Calculated properties

SevenNet-0+D3(BJ) (machine-learned potential) predicts that SnHfCa2O6 (P4/mmm) has an energy of formation of -2.81 eV per atom.

GGA-PBEsol predicts that VNbO4 (Pmn21) has a calculated band gap of 0.00 eV.

bond-order (force field) gives Cd2SeTe (Cm) ((001) plane strained biaxially by -1%) an energy relative to the unstrained cell of 1.182 meV/atom and a mean in-plane stress, positive in tension of -0.688 GPa.

PET-MAD-S 1.6+D3(BJ) (machine-learned potential) predicts that AlAgK2Cl6 (Fm-3m) ((001) plane strained biaxially by +0.8%) has an energy relative to the unstrained cell of 0.637 meV/atom and a mean in-plane stress, positive in tension of 0.504 GPa.

GGA-PBE gives FeCrO3 (R-3) a volume of 10.0 Å³ per atom.

r²SCAN gives a sheet of Ge2PtS3Se3 (remark: doubtful) an electron affinity of 4.93 eV.

HSE gives Mo2SSe3 (P-3m1) a calculated band gap of 0.96 eV.

GGA-PBEsol predicts that layered perovskite Ta2SrLi2O7 (I4/mmm) has an energy of formation of -2.89 eV per atom.

DFT-LDA gives Si5Ge4Sn (R3m) (pressure: 4 GPa) a density of states within about 0.2 eV of the Fermi level of 0.095 states/eV per atom.

PET-MAD-S 1.6 (machine-learned potential) gives AlCsSeTe (Fmmm) (uniaxially strained by -1.5% along [010]) a volume of 34.3 Å³ per atom.

PBE+D3(BJ) predicts that HgCs2F4 (I4/mmm) (+3% biaxial (001) strain at constant perpendicular cell length) has an energy relative to the unstrained cell of 9.570 meV/atom and a mean in-plane stress, positive in tension of 2.095 GPa.

PBE+U gives RuGdB4 (Pbam) a volume of 10.4 Å³ per atom.

HSEsol gives Li4BN2Cl (P4/mmm) a calculated smallest direct gap of 3.667 eV.

MACE-MPA-0+D3(BJ) (machine-learned potential) predicts that LuLaO3 (C2/m) has a lowest optical phonon at the zone centre (negative if imaginary) of -95.50 cm⁻¹.

HSEsol gives SrTiO3 (P4mm) a calculated smallest direct gap of 3.745 eV. Experiment gives SrTiO3 (Pm-3m) a smallest direct gap of 3.74 eV (photoelectrolysis quantum efficiency).

HSE06@PBE gives Sn2SrPbO6 (Fm-3m) a calculated band gap of 2.75 eV.